Q: What does r2SCAN give for an O atom (bonded to 3 In; 3.35 Å from the defect) at interstitial H (charge -1; as H on metal; nearest metals In at 1.7 Å, Zn at 3.0 Å, Ga at 3.2 Å, Zn at 3.4 Å and Zn at 3.5 Å) in InGaZnO4 quenched into the amorphous state at 270 K ps⁻¹ (remark: not checked against measurements; a learned potential made the glass; usually not the lowest form at this charge; without the cell's charged background, about 0.2 eV higher per unit of positive charge; with the core hole its sign may differ)?
A: The ΔEB(O 1s, initial state) with respect to the pristine-film O average is -0.43 eV and the change in the atom's initial-state O 1s binding energy on introducing the defect is -0.17 eV.

Q: What does rev-vdW-DF2 give for the surface step CH3OH* + Cl* → CH3O* + HCl* on an Rh(111) slab carrying 6.0 preadsorbed Cl atoms per nm² (supercell area of 1.01 nm²) (remark: this method missed its lab check on clean surfaces' barriers; the clean surface's value is doubtful)?
A: The transition-state destabilization relative to the clean surface, both energies referenced to the gas (positive = less stable) is 0.58 eV.

Q: What does RPBE-D3//r²SCAN+rVV10 give for CO on GaN(0001) where each top Ga atom carries either OH (three in four) or H2O (one in four) (coverage 0.95 per nm², reacted: CHO2 (with OH from the surface, on Ga)) (remark: not checked against measurements; the slab has an unscreened polarization field; the surface is metastable, as it has a lower form; other products may be lower)?
A: The reaction energy for chemisorption from the gas, with reaction at the surface (negative = exothermic) is -0.76 eV.

Q: What does r²SCAN-D4//ωB97X-D3(BJ) give for the gas-phase dissociative ionization e⁻ + Ni(OH)(Me-amd) → Ni(Me-amd) + OH⁺ + 2 e⁻ (Me-amd: N,N'-dimethylacetamidinato) (remark: not checked against measurements)?
A: The 0 K thermochemical limit for the reaction is 17.10 eV.

Q: What does rev-vdW-DF2//r²SCAN+rVV10 give for the removal of one surface atom as InCl3(g) on InP(110) (initially clean) + 2.0 HCl(ads) per nm² (1.47 nm² supercell) (remark: not checked against measurements; an upper bound)?
A: The minimum removal energy over the sites sampled, any ligands coming from the surface is 3.44 eV.

Task: estimate the RPBE//rev-vdW-DF2 result for scission of surface-bound TiH(NH2)F into surface-bound TiHF and NH2 on the N/Ti termination of TiN(100).
Answer: transition-state energy relative to the adsorbed reactant 1.61 eV

Q: What does LAK give for V_O in the m-HfO2(010)/W(110) stack (two W(110) electrodes, O excess of 5.6 nm⁻²) (9.0 angstrom from the electrode's outer atomic plane at interface no. 1, inside monoclinic HfO2, bonding partners 3 Hf, 9.4×10¹³ per square centimetre) (remark: one site in one model; another charge is nearly as low)?
A: The equilibrium defect charge state at the electrode's Fermi level is 0.00 e and the Bader charge transfer from defect to electrode, in electrons gained by the electrode is 0.00.

Q: What does PBEsol give for a copper adatom on magnesium (0001) (remark: the same calculation in r2SCAN+rVV10 missed its lab check on metal adatoms)?
A: The adatom binding energy relative to the free atom (negative = bound) is -2.779 eV.